Computed values

With r²SCAN molecular dynamics, we obtain for the recoil ejection of GeH2 from the surface of (100) face of Si0.5Ge0.5, 2×1 reconstructed and covered with one hydrogen per dimer atom, after gaining 2.4 HCl units per square nanometer (kick along the outward normal to the group GeH2 as a whole, which has 2 Ge-Si bonds to the surface and whose Ge lies 3.18 Å below the highest atom, 1.22 nm² cell at 0 K, one trajectory after a recoil of 6.415 eV) a GeH2 displacement along the outward normal at t = 13.99 fs of 0.55 Å, a GeH2 displacement along the outward normal at t = 27.19 fs of 1.02 Å, a GeH2 displacement along the outward normal at t = 44.79 fs of 1.52 Å, a GeH2 displacement along the outward normal at t = 71.19 fs of 2.02 Å, a GeH2 displacement along the outward normal at t = 118.8 fs of 2.51 Å and a GeH2 displacement along the outward normal at t = 176.91 fs of 3 Å.